Simulation summary

SevenNet-l3i5 (machine-learned potential) predicts that Ga7P6Sb [R3m] has a c44 of 30.59 GPa, a Poisson's ratio (Hill) of 0.282, an empirically estimated Vickers hardness of 5.204 GPa, a polycrystalline P-wave velocity of 5.140 km/s, a polycrystalline shear wave velocity of 2.833 km/s and a θ_D from elastic constants of 335.6 K.

PET-OMat-S (machine-learned potential) gives rhombohedral Sn2Ge3 [R3m] a c44 of 25.83 GPa, a highest Γ-point phonon frequency of the simulation cell of 247.6 1/cm, a Poisson's ratio (Hill) of 0.245, an empirically estimated Vickers hardness of 4.337 GPa, a polycrystalline P-wave velocity of 4.028 km/s and a polycrystalline shear wave velocity of 2.341 km/s.

PBEsol gives Cs2HgSe [Fm-3m] a c44 of 12.78 GPa, a Poisson's ratio (Hill) of 0.284, a polycrystalline P-wave velocity of 2.143 km/s, a polycrystalline shear wave velocity of 1.177 km/s and a θ_D from elastic constants of 116.4 K.

PET-OMat-S (machine-learned potential) gives trigonal TiMoSiC3 [P3m1] a c44 of 39.75 GPa, a Poisson's ratio (Hill) of 0.353, a polycrystalline P-wave velocity of 7.510 km/s, a polycrystalline shear wave velocity of 3.574 km/s and a θ_D from elastic constants of 520.4 K.

MACE-MPA-0 (machine-learned potential) predicts that ZnHfS3 [R-3c] has a c44 of 31.60 GPa, a highest Γ-point phonon frequency of the simulation cell of 360.9 1/cm, a Poisson's ratio (Hill) of 0.330, a polycrystalline P-wave velocity of 4.887 km/s, a polycrystalline shear wave velocity of 2.464 km/s and a θ_D from elastic constants of 297.9 K.

PBEsol predicts that hexagonal SrCo2Al3 [P6/mmm] has a c44 of 61.27 GPa, a Poisson's ratio (Hill) of 0.270, a polycrystalline P-wave velocity of 5.997 km/s, a polycrystalline shear wave velocity of 3.365 km/s and a θ_D from elastic constants of 437.4 K.

MACE-MPA-0 (machine-learned potential) predicts that trigonal Cu4SSeTe2 [P3m1] has a c44 of 13.26 GPa, a Poisson's ratio (Hill) of 0.400, a polycrystalline P-wave velocity of 3.518 km/s, a polycrystalline shear wave velocity of 1.439 km/s and a θ_D from elastic constants of 172.0 K.

SevenNet-l3i5 (machine-learned potential) gives RbCa2O6I [R-3] a c44 of 30.58 GPa, a highest Γ-point phonon frequency of the simulation cell of 687.1 1/cm, a Poisson's ratio (Hill) of 0.273, a polycrystalline P-wave velocity of 5.128 km/s, a polycrystalline shear wave velocity of 2.867 km/s and a θ_D from elastic constants of 374.9 K.

PBEsol predicts that cubic ScRuNiIn [F-43m] has a c44 of 81.44 GPa, a Poisson's ratio (Hill) of 0.319, a polycrystalline P-wave velocity of 5.285 km/s, a polycrystalline shear wave velocity of 2.727 km/s and a θ_D from elastic constants of 364.9 K.

PBEsol predicts that rhombohedral KCoTe2 [R3m] has a c44 of 20.19 GPa, a Poisson's ratio (Hill) of 0.266, a polycrystalline P-wave velocity of 3.731 km/s, a polycrystalline shear wave velocity of 2.107 km/s and a θ_D from elastic constants of 236.9 K.

PET-OMat-S (machine-learned potential) gives trigonal Cs2SrMnBr6 [P-3m1] a c44 of 1.92 GPa, a Poisson's ratio (Hill) of 0.301, a polycrystalline P-wave velocity of 1.847 km/s, a polycrystalline shear wave velocity of 0.985 km/s and a θ_D from elastic constants of 94.98 K.

PBEsol gives TaNi2In [Fm-3m] a c44 of 98.16 GPa, a direction-averaged Drude plasma frequency of 3.970 eV, a (ρλ)_avg over directions of 12.91 10⁻¹⁶ Ω m², a Poisson's ratio (Hill) of 0.360, a polycrystalline P-wave velocity of 4.781 km/s and a polycrystalline shear wave velocity of 2.233 km/s.

PET-OMAD-S (machine-learned potential) predicts that tetragonal Li2ZnAsS4 [I-42m] (remark: doubtful: the cell is unstable against strain in DFT) has a c44 of 13.27 GPa, a Poisson's ratio (Hill) of 0.386, a polycrystalline P-wave velocity of 4.476 km/s, a polycrystalline shear wave velocity of 1.929 km/s and a θ_D from elastic constants of 238.6 K.

PET-OMat-S (machine-learned potential) predicts that rhombohedral CdHg3ZnTe5 [R3m] has a c44 of 13.43 GPa, a Poisson's ratio (Hill) of 0.303, a polycrystalline P-wave velocity of 2.835 km/s, a polycrystalline shear wave velocity of 1.507 km/s and a θ_D from elastic constants of 152.8 K.

MACE-MPA-0 (machine-learned potential) predicts that rhombohedral In3GaS6 [R3] has a c44 of 15.62 GPa, a Poisson's ratio (Hill) of 0.373, a polycrystalline P-wave velocity of 4.749 km/s, a polycrystalline shear wave velocity of 2.135 km/s and a θ_D from elastic constants of 257.3 K.

PET-MAD-S 1.6 (machine-learned potential) predicts that Ba2CaScSb2 [P-4m2] has a c44 of 18.70 GPa and a Poisson's ratio (Hill) of 0.268.

SevenNet-l3i5 (machine-learned potential) gives SrAgPdSi2 [I-4m2] a c44 of 39.45 GPa, a Poisson's ratio (Hill) of 0.330, a polycrystalline P-wave velocity of 4.529 km/s, a polycrystalline shear wave velocity of 2.281 km/s and a θ_D from elastic constants of 282.8 K.

MACE-MPA-0 (machine-learned potential) predicts that tetragonal LaYCuZn [P4mm] has a c44 of 29.20 GPa, a Poisson's ratio (Hill) of 0.295, a polycrystalline P-wave velocity of 3.769 km/s, a polycrystalline shear wave velocity of 2.032 km/s and a θ_D from elastic constants of 234.9 K.

PET-MAD-S 1.6+D3(BJ) (machine-learned potential) predicts that tetragonal Ga2Se5 [I4/m] has a c44 of 20.73 GPa, a Poisson's ratio (Hill) of 0.175, a polycrystalline P-wave velocity of 3.438 km/s, a polycrystalline shear wave velocity of 2.158 km/s and a θ_D from elastic constants of 244.3 K.

PET-OMAD-S (machine-learned potential) gives trigonal GaB2NAs2 [P3m1] a c44 of 75.43 GPa, a Poisson's ratio (Hill) of 0.212, a polycrystalline P-wave velocity of 6.925 km/s, a polycrystalline shear wave velocity of 4.188 km/s and a θ_D from elastic constants of 585.7 K.

MACE-MPA-0 (machine-learned potential) gives CaRhSn [P4/nmm] a c44 of 18.88 GPa, a Poisson's ratio (Hill) of 0.284, a polycrystalline P-wave velocity of 3.463 km/s, a polycrystalline shear wave velocity of 1.901 km/s and a θ_D from elastic constants of 218.9 K.

PET-OMat-S (machine-learned potential) gives tetragonal ZrTa3Cr8 [P-4m2] a c44 of 84.25 GPa, a Poisson's ratio (Hill) of 0.348, a polycrystalline P-wave velocity of 5.661 km/s, a polycrystalline shear wave velocity of 2.735 km/s and a θ_D from elastic constants of 378.5 K.

LDA+U gives BaSrMoWO8 [I-4m2] a c44 of 16.59 GPa, a highest Γ-point phonon frequency of the simulation cell of 950.3 1/cm, an enthalpy of mixing ΔH_mix from the I-4m2 end members BaSrMo2O8 and BaSrW2O8 of -0.997 meV per atom, a Poisson's ratio (Hill) of 0.381, a polycrystalline P-wave velocity of 4.295 km/s and a polycrystalline shear wave velocity of 1.885 km/s.

PET-OMAD-S+D3(BJ) (machine-learned potential) predicts that tetragonal LaSeO [I4/mmm] has a c44 of 8.69 GPa and a Poisson's ratio (Hill) of 0.312.